At the PBEsol level, Ta9Sn3N4 in P6_3/mcm shows a mean atomic volume of 15.7 Å^3/atom.